Compound	Symmetry	Case	Method	Remark	Mean electron mass [m_e]	experiment
monoclinic InSe	C2/m	-	PBEsol+D3(BJ)	doubtful	0.20	InSe (phase not stated): electron mass 0.143 m_e
tetragonal Li₆NBr₃	I4/m	-1.5% uniaxial strain along [100]	PBE	-	0.35	-
hexagonal Al₂NP	P6̄m2	-	rev-vdW-DF2	-	0.16	-
BaSrHfTiO6	Pmmm	-	PBEsol	-	0.61	-
thortveitite-type In₂Si₂O₇	-	+2% biaxial strain in the (001) plane, other dimensions held	PBE	-	0.32	-
ordered ZrS₁.₅Se₀.₅	-	two-dimensional structure, +0.8% biaxial strain in its plane	GFN1-xTB (tight binding)	doubtful	5.57	-
otavite (CdCO3)	R-3c	+4.5% biaxial strain in the (0001) plane, other dimensions held	rVV10	-	0.49	-
monoclinic CsLuC₂O₆	C2/c	+2% uniaxial strain along [100]	PBE	-	1.01	-
InAl2P3	P3m1	-	PBE+D3(BJ)	-	0.35	-
tetragonal CdSc₂S₄	I4̄	-	PBE	-	0.81	-
rhombohedral GeZnO₂	R3̄m	-	PBEsol	-	0.16	-
HfS₂	-	two-dimensional structure	MS2	-	0.45	-